trigonal ordered ZnSn0.5Ge0.5WO6 in P-3; PBEsol; lattice constant a: 5.006 Å; lattice constant c: 8.848 Å; ρ: 7.626 g cm⁻³; average nearest-neighbor distance: 1.933 Å
orthorhombic BaPbNCl in Pmm2, under an applied pressure of 6 GPa; r2SCAN; lattice constant a: 3.641 Å; unit-cell parameter b: 5.497 Å; lattice constant c: 4.803 Å; ρ: 6.805 g cm⁻³; average nearest-neighbor distance: 2.544 Å; minimum distance from Pb to its nearest neighbors: 2.285 Å
rhombohedral SrMg2Sb2O8 in R-3, ε_biax = +0.75% in the (0001) plane; HSE06; lattice constant a: 5.216 Å; lattice constant c: 22.69 Å; ρ: 4.731 g cm⁻³; average nearest-neighbor distance: 1.994 Å; minimum distance from O to its nearest neighbors: 1.850 Å; longest O bond length in the first coordination shell: 2.085 Å
Zr3RuZn2 in P4/mmm; r2SCAN; lattice constant a: 3.297 Å; lattice constant c: 9.923 Å; ρ: 7.780 g cm⁻³; average nearest-neighbor distance: 2.848 Å